Within HSE06 ΔSCF on r2SCAN+rVV10 geometries, a C atom (in C4H14HfN3; bonded to 3 H and N; one of 4 alike) of the adsorbed product of the step O-Hf(C5H5)(NMe2)2* + NH3 → O-Hf(NH2)(NMe2)2* + CpH (earlier: HfCp(NMe2)3 binds at O-H and loses NMe2 as HNMe2) on α-cristobalite SiO2(101) with 4.9 Q³ silanols/nm² (surface coverage 0.61 nm⁻²) (remark: not checked against measurements; the product may have lower forms) is found to have a ΔBE(C 1s) vs. C bonded to 3 H and 1 N in HfCp(NMe2)3(g) of 0.10 eV.